Computed values

gaseous NiCl2(OH2), name: aquadichloronickel
functional: ωB97M-V//ωB97X-D3(BJ)
remark: not checked against measurements; spin-contaminated
adiabatic ionization potential: 10.15 eV

clean tungsten (110) surface, MoF6 adsorbed on a full inhibitor layer of 3-hexyne (bound by hexyne → C6H9* + ½ H2; 3.4 per nm²), supercell area of 1.48 nm²
functional: optB88-vdW//r²SCAN+rVV10
remark: not checked against measurements; the adsorbed precursor is ionized, so this holds only at about one per cell
non-dissociative adsorption energy (negative if bound): -1.30 eV

isolated neutral P–Ag atom pair, zero of energy at infinitely separated atoms, lowest electronic state obtained
functional: scalar-relativistic CCSD(T)
remark: not checked against measurements
interatomic potential energy U(r) at r = 0.25 Å: 7623.6 eV
interatomic potential energy U(r) at r = 0.3 Å: 5058.6 eV
interatomic potential energy U(r) at r = 0.35 Å: 3520.3 eV
interatomic potential energy U(r) at r = 0.4 Å: 2469.3 eV
interatomic potential energy U(r) at r = 0.45 Å: 1767.7 eV
interatomic potential energy U(r) at r = 0.5 Å: 1299.0 eV

aqueous-phase scission of the hafnium–oxygen bond in Hf(OH)3-OHf(OH)3 (a molecular model for HfO2) by H3PO4, explicit solvation by 3 further H2O, 1 mol dm⁻³ etchant, mechanism in which the metal first coordinates the new ligand
functional: PBE0-D3(BJ)/SMD//B3LYP-D4
remark: this method missed its lab check; a lower path may exist; the metal has fewer neighbors than in many solids, so may react far more easily than its film; the metal may hold too few waters; ωB97M-V's barriers on metals are below measured ones; forms with a further bridge, which can be much lower, were left out
overall free-energy barrier ΔG‡ (25 °C, largest climb from the reactants or any earlier minimum, even an off-pathway one): 47.3 kJ/mol
log10 of the pseudo-first-order Eyring rate constant per bond in s⁻¹ at 25 °C and 1 mol/L etchant: 4.5

Fe-substituted Pbca Hf0.5Zr0.5O2 (antipolar orthorhombic), Fe/(all cations) = 12.5%, compensating O vacancy site fraction = 3.12%, zero pressure, one Hf14Zr14Fe4O62 SQS
functional: r²SCAN+rVV10
Fe effective coordination number: 5.4
mean bond distance of Fe to its bonded neighbours: 2.036 Å
Hf effective coordination number: 6.6
mean bond distance of Hf to its bonded neighbours: 2.118 Å
Zr effective coordination number: 6.7
mean bond distance of Zr to its bonded neighbours: 2.144 Å

SiI3N(CH3)2/C49-TiSi2(021) (Si-terminated, a < c < b)
functional: optB88-vdW//rev-vdW-DF2
remark: the same calculation in rev-vdW-DF2 missed its lab check on binding energies; some starts fell apart, so it may be short-lived
adsorption Gibbs free energy ΔG_ads(T, p) at T = 200 °C and p = 10 Pa, harmonic approximation: 0.50 eV
adsorption Gibbs free energy ΔG_ads(T, p) at T = 300 °C and p = 10 Pa, harmonic approximation: 0.79 eV
adsorption Gibbs free energy ΔG_ads(T, p) at T = 400 °C and p = 10 Pa, harmonic approximation: 1.09 eV

amorphous 2:3:1 indium-gallium-zinc oxide, O atom (bonded to 2 In, 1 Ga and 1 Zn; 3.51 Å from the defect) at interstitial H (charge +1; as a hydroxyl; nearest metals Ga at 2.6 Å, Zn at 2.6 Å, Ga at 2.6 Å, Ga at 2.9 Å and Ga at 3.3 Å)
functional: LAK on r²SCAN geometries
remark: such values missed their lab check; a learned potential made the glass
nuclear quadrupole coupling constant C_Q of ¹⁷O: -2.63 MHz

amorphous gallium-zinc oxide (5:1 Ga:Zn), O atom (neighbours Ga at 1.86 Å (which has 4 O), Ga at 1.87 Å (4 O), Zn at 1.97 Å (4 O); 2.23 Å from the defect) at an O vacancy (charge +2; the missing O was bonded to 2 Ga and 1 Zn; nearest metals Ga at 2.0 Å, Zn at 2.4 Å, Ga at 2.9 Å, Ga at 3.0 Å and Ga at 3.1 Å)
functional: DFT-r2SCAN
remark: such values missed their lab check; a learned potential made the glass; includes a lasting rearrangement of the glass
nuclear quadrupole coupling constant C_Q of ¹⁷O: 6.03 MHz
quadrupolar asymmetry parameter η_Q: 0.19

dissociative electron attachment to gas-phase GeCl(NH2)3 yielding Cl⁻ and Ge(NH2)3
functional: PBE0-D3(BJ)//ωB97X-D3(BJ)
remark: not checked against measurements
thermochemical threshold E_th(0 K): 0.68 eV

GaAl7N8 (space group #8), substitutional bismuth impurity at the gallium site, alloy with an ordered atomic arrangement
functional: r²SCAN with HSE06 band edges
remark: spin-orbit coupling matters here, and is left out; a charge may not be stable; the host's gap may be too narrow
(-/2-) charge transition level above the VBM: 5.15 eV
(-/2-) charge transition level below the CBM: 0.08 eV

the gas-phase dissociative electron attachment e⁻ + YI2 → YI + I⁻
functional: r²SCAN-D4//ωB97X-D3(BJ)
remark: not checked against measurements
thermochemical threshold E_th(0 K): 1.00 eV

one CH4 molecule on free-standing graphene with a six-atom hole (one ring) whose 6 rim atoms each carry one H, at the transition state for passing through
functional: r²SCAN+rVV10
7th highest harmonic vibrational frequency of the guest with the sheet fixed: 1423 cm^-1
8th highest harmonic vibrational frequency of the guest with the sheet fixed: 1356 cm^-1
9th highest harmonic vibrational frequency of the guest with the sheet fixed: 1333 cm^-1
10th highest harmonic vibrational frequency of the guest with the sheet fixed: 623 cm^-1
11th highest harmonic vibrational frequency of the guest with the sheet fixed: 602 cm^-1
12th highest harmonic vibrational frequency of the guest with the sheet fixed: 364 cm^-1